Calculated properties

HSE06 (relaxed in HSE06) predicts that (N<sub>2</sub>)_i in amorphous In–Ga–Zn–O (In:Ga:Zn = 2:1:2) (Fermi energy at the conduction band edge, relative to gaseous N<sub>2</sub>) (remark: a learned potential made the glass; not checked against measurements; without dispersion) has a SD of E<sub>f</sub> over sites next to voids (q = 0) of 0.45 eV.